Relaxed structures from a DFT study of Al(Me-amd)Cl adsorbed on Al-terminated NiAl(100)

They can include metastable forms and reference structures, such as a clean host or a free molecule. Learned potentials proposed many of the starting structures, and made any amorphous part.

A slab (Al49C4ClH9N2Ni36), relaxed in rev-vdW-DF2 with the first 48 atoms held:
101
Lattice="10.3862 0 0 -3.9947 9.5872 0 0 0 25" pbc="T T F"
Al 1.997 0.4 6
Al 5.992 1.198 6
Al -0.399 1.997 6
Al 3.595 2.796 6
Al 7.59 3.595 6
Al 1.198 4.394 6
Al 5.193 5.193 6
Al -1.198 5.992 6
Al 2.796 6.791 6
Al 6.791 7.59 6
Al 0.399 8.389 6
Al 4.394 9.188 6
Ni 0 0 7.44
Ni 3.995 0.799 7.44
Ni 7.989 1.598 7.44
Ni 1.598 2.397 7.44
Ni 5.593 3.196 7.44
Ni -0.799 3.995 7.44
Ni 3.196 4.794 7.44
Ni 7.19 5.593 7.44
Ni 0.799 6.392 7.44
Ni 4.794 7.19 7.44
Ni -1.598 7.989 7.44
Ni 2.397 8.788 7.44
Al 1.997 0.4 8.881
Al 5.992 1.198 8.881
Al -0.399 1.997 8.881
Al 3.595 2.796 8.881
Al 7.59 3.595 8.881
Al 1.198 4.394 8.881
Al 5.193 5.193 8.881
Al -1.198 5.992 8.881
Al 2.796 6.791 8.881
Al 6.791 7.59 8.881
Al 0.399 8.389 8.881
Al 4.394 9.188 8.881
Ni 0 0 10.321
Ni 3.995 0.799 10.321
Ni 7.989 1.598 10.321
Ni 1.598 2.397 10.321
Ni 5.593 3.196 10.321
Ni -0.799 3.995 10.321
Ni 3.196 4.794 10.321
Ni 7.19 5.593 10.321
Ni 0.799 6.392 10.321
Ni 4.794 7.19 10.321
Ni -1.598 7.989 10.321
Ni 2.397 8.788 10.321
Al 2.811 6.796 11.738
Al 1.999 0.391 11.766
Al 5.987 1.217 11.766
Al -0.407 2.013 11.772
Al 3.588 2.788 11.756
Al 7.604 3.627 11.803
Al 1.188 4.367 11.763
Al 5.224 5.21 11.762
Al -1.204 5.965 11.798
Al 6.802 7.575 11.766
Al 0.377 8.378 11.764
Al 4.381 9.197 11.768
Ni 3.225 4.81 13.147
Ni 3.982 0.792 13.25
Ni 5.57 3.238 13.2
Ni 0.848 6.347 13.164
Ni 4.825 7.208 13.231
Ni 2.355 8.785 13.173
Ni 6.376 9.58 13.167
Ni 8.003 1.632 13.26
Ni 1.574 2.355 13.259
Ni -1.633 7.975 13.279
Ni -0.761 3.921 13.395
Ni 7.19 5.673 13.383
Al 2.052 0.398 14.637
Al 5.959 1.223 14.589
Al 3.594 2.83 14.582
Al 7.549 3.603 14.634
Al 1.281 4.39 14.592
Al 5.157 5.214 14.622
Al -1.119 5.994 14.613
Al 2.803 6.778 14.577
Al 0.427 8.34 14.592
Al 4.232 9.167 14.609
Al -0.372 1.868 14.722
Al 6.759 7.713 14.725
C 1.254 0.244 16.509
N 0.066 1.252 16.568
N -3.463 8.451 16.569
Al 5.216 9.358 16.898
H 1.006 3.02 17.35
H -1.931 7.166 17.354
H -0.766 2.943 17.503
H 6.782 6.573 17.506
H 2.705 1.425 17.582
C 0.157 2.345 17.562
C -2.971 7.473 17.565
H -0.95 9.284 17.582
C 2.232 0.435 17.655
H 0.246 1.97 18.591
H -3.03 7.857 18.593
H 1.776 0.345 18.656
Cl 4.598 9.242 18.948

A slab (Al49C4ClH9N2Ni36), relaxed in rev-vdW-DF2 with the first 48 atoms held:
101
Lattice="10.3862 0 0 -3.9947 9.5872 0 0 0 25" pbc="T T F"
Al 1.997 0.4 6
Al 5.992 1.198 6
Al -0.399 1.997 6
Al 3.595 2.796 6
Al 7.59 3.595 6
Al 1.198 4.394 6
Al 5.193 5.193 6
Al -1.198 5.992 6
Al 2.796 6.791 6
Al 6.791 7.59 6
Al 0.399 8.389 6
Al 4.394 9.188 6
Ni 0 0 7.44
Ni 3.995 0.799 7.44
Ni 7.989 1.598 7.44
Ni 1.598 2.397 7.44
Ni 5.593 3.196 7.44
Ni -0.799 3.995 7.44
Ni 3.196 4.794 7.44
Ni 7.19 5.593 7.44
Ni 0.799 6.392 7.44
Ni 4.794 7.19 7.44
Ni -1.598 7.989 7.44
Ni 2.397 8.788 7.44
Al 1.997 0.4 8.881
Al 5.992 1.198 8.881
Al -0.399 1.997 8.881
Al 3.595 2.796 8.881
Al 7.59 3.595 8.881
Al 1.198 4.394 8.881
Al 5.193 5.193 8.881
Al -1.198 5.992 8.881
Al 2.796 6.791 8.881
Al 6.791 7.59 8.881
Al 0.399 8.389 8.881
Al 4.394 9.188 8.881
Ni 0 0 10.321
Ni 3.995 0.799 10.321
Ni 7.989 1.598 10.321
Ni 1.598 2.397 10.321
Ni 5.593 3.196 10.321
Ni -0.799 3.995 10.321
Ni 3.196 4.794 10.321
Ni 7.19 5.593 10.321
Ni 0.799 6.392 10.321
Ni 4.794 7.19 10.321
Ni -1.598 7.989 10.321
Ni 2.397 8.788 10.321
Al 1.192 4.405 11.746
Al 5.244 5.164 11.71
Al 2.776 6.813 11.719
Al 1.971 0.434 11.793
Al 5.987 1.19 11.798
Al -0.397 1.986 11.813
Al 3.602 2.779 11.761
Al 7.625 3.554 11.782
Al -1.189 6.005 11.77
Al 6.795 7.582 11.767
Al 0.356 8.439 11.778
Al 4.375 9.178 11.764
Ni 3.246 4.828 13.037
Ni 4.776 7.118 13.101
Ni 7.242 5.564 13.228
Ni 0.828 6.459 13.202
Ni -1.682 8.05 13.248
Ni 2.361 8.748 13.236
Ni 1.65 2.527 13.316
Ni 5.598 3.187 13.259
Ni -0.708 4.021 13.305
Ni 6.295 9.488 13.264
Ni 3.909 0.907 13.366
Ni 8.008 1.429 13.365
Al 7.651 3.536 14.54
Al 5.263 5.205 14.53
Al 1.899 0.45 14.618
Al 5.96 1.181 14.632
Al -0.363 1.962 14.623
Al 1.257 4.515 14.623
Al -1.182 6.047 14.586
Al 2.815 6.718 14.633
Al 0.34 8.422 14.591
Al 3.614 2.985 14.715
Al 6.792 7.557 14.736
Al 4.329 8.995 14.745
N 2.333 5.31 16.073
C 3.463 4.359 16.394
N 4.765 5.18 16.433
Al 4.957 7.189 16.633
H 0.967 6.683 16.924
H 5.95 3.501 17.048
H 6.754 5.091 17.162
C 5.796 4.565 17.306
C 1.682 5.918 17.266
H 2.208 3.108 17.613
C 3.19 3.602 17.691
H 3.929 2.807 17.852
H 1.121 5.174 17.851
H 2.417 6.409 17.923
H 5.525 4.642 18.369
H 3.18 4.245 18.588
Cl 4.873 7.591 18.754
